DFT results

Zn2Ge2SbP3 (C2), neutral Zn vacancy defect, Zn-rich chemical potentials; r2SCAN+rVV10; formation energy E_f: 2.36 eV
Hg2Cd2ZnTe5 (C2), neutral Te vacancy defect, Te-rich chemical potentials; DFT-r2SCAN; formation energy E_f: 1.79 eV
BaSrTi2O6 (I4mm), neutral O vacancy defect, O-rich chemical potentials; DFT-r2SCAN; formation energy E_f: 5.21 eV
MgTaN2 (I4_1/amd), neutral N vacancy defect, N-rich chemical potentials; DFT-r2SCAN; formation energy E_f: 3.71 eV
Sr4Ru2O9 (P321), neutral O vacancy, O-rich; DFT-r2SCAN; formation energy E_f: 3.42 eV
EuInN (Cmcm), neutral N vacancy defect, N-rich chemical potentials; DFT-r2SCAN; formation energy E_f: 1.81 eV
Pt3Ga7 (Im-3m), neutral Pt vacancy defect, Pt-rich chemical potentials; DFT-r2SCAN; formation energy E_f: 2.65 eV
PbTb5Te4 (I4/m), neutral Te vacancy defect, Te-rich chemical potentials; r2SCAN+rVV10; formation energy E_f: 4.15 eV
Tl4GeI6 (P4/mnc), neutral I vacancy defect, I-rich chemical potentials; r2SCAN+rVV10; formation energy E_f: 2.43 eV
Fe3Ni3Pt2 (Pmmm), neutral Fe vacancy defect, Fe-rich chemical potentials; DFT-r2SCAN; formation energy E_f: 1.70 eV
Ag2PbSeS2 (Cmc2_1), neutral Ag vacancy defect, Ag-rich chemical potentials; r2SCAN+rVV10; formation energy E_f: 0.63 eV
AgNbO3 (C2/m), neutral O vacancy defect, O-rich chemical potentials; DFT-r2SCAN; formation energy E_f: 3.25 eV
Ca2PtN2 (Immm), neutral N vacancy defect, N-rich chemical potentials; r2SCAN+rVV10; formation energy E_f: 1.65 eV
SrRuO4 (I4_1/a), neutral O vacancy defect, O-rich chemical potentials; DFT-r2SCAN; formation energy E_f: 2.45 eV
TiS3 (P2_1/m), neutral S vacancy defect, S-rich chemical potentials; HSE06+D3; formation energy E_f: 0.55 eV
Na2MgGeTe4 (I-42m), neutral Te vacancy defect, Te-rich chemical potentials; DFT-r2SCAN; formation energy E_f: 1.26 eV
scheelite-type AgReO4, neutral O vacancy defect, O-rich chemical potentials; r2SCAN+rVV10; formation energy E_f: 4.00 eV
CsPrHgSe3 (Cmcm), neutral Se vacancy defect, Se-rich chemical potentials; r2SCAN+rVV10; formation energy E_f: 1.90 eV
Lu3Zr4N8 (C2/m), neutral N vacancy defect, N-rich chemical potentials; DFT-r2SCAN; formation energy E_f: 3.05 eV
Cs2HfO3 (Cmcm), neutral O vacancy, O-rich; DFT-r2SCAN; formation energy E_f: 6.04 eV
Ba2ZnP2 (Ibam), neutral Zn vacancy defect, Zn-rich chemical potentials; DFT-r2SCAN; formation energy E_f: 1.65 eV
Pt5S4 (P21/c), neutral S vacancy, S-rich; DFT-r2SCAN; formation energy E_f: 2.05 eV
AgO (P21/c), neutral Ag vacancy, Ag-rich; DFT-r2SCAN; formation energy E_f: 1.40 eV
Au2Bi (Fd-3m), neutral Bi vacancy defect, Bi-rich chemical potentials; r2SCAN+rVV10; formation energy E_f: 0.89 eV